Computed values

[hybrid DFT (HSE06)] G-lanthanum pyrosilicate (No. 14): net magnetic moment = 0.0 μB/atom
[DFT (r2SCAN)] P₂Pr₃Se (No. 164) (remark: 4f moments left out): net magnetic moment = 0.0 μB/atom
[DFT (r2SCAN)] Al₃Mn₂Si₂ (No. 8): net magnetic moment = 0.0 μB/atom
[DFT (r2SCAN)] O₉RaSi₄ (No. 150): net magnetic moment = 0.0 μB/atom
[r2SCAN+rVV10] In₇PtSe₂₀ (No. 1): net magnetic moment = 0.0 μB/atom
[r2SCANh] Cd₁₁S₁₆SrZn₄ (No. 121): net magnetic moment = 0.0 μB/atom
[DFT (r2SCAN)] langasite-type Al₃Ca₃NbO₁₄Si₂: net magnetic moment = 0.0 μB/atom
[DFT (r2SCAN)] Ca16MnSi7O32 (P1) (remark: the magnetic order is undecided): net magnetic moment = 0.1 μB/atom
[hybrid DFT (HSE06)] Al₈As₇P (No. 216): net magnetic moment = 0.0 μB/atom
[DFT (r2SCAN)] As₂HfTi₂Zr (No. 107): net magnetic moment = 0.0 μB/atom
[DFT (r2SCAN)] NO₃PSr₂ (No. 62): net magnetic moment = 0.0 μB/atom
[DFT (r2SCAN)] AgNb₃O₈ (No. 72): net magnetic moment = 0.0 μB/atom
[DFT (r2SCAN)] Cs₂Ge₃O₉Ti (No. 176): net magnetic moment = 0.0 μB/atom
[DFT (r2SCAN)] Cu₈S₈Se₄Sn₃W (No. 8): net magnetic moment = 0.0 μB/atom
[DFT (r2SCAN)] Cu₂Ga₂Tb (No. 129) (remark: 4f moments left out): net magnetic moment = 0.0 μB/atom
[DFT (r2SCAN)] Ge₄Ni₁₅V (No. 123): net magnetic moment = 0.0 μB/atom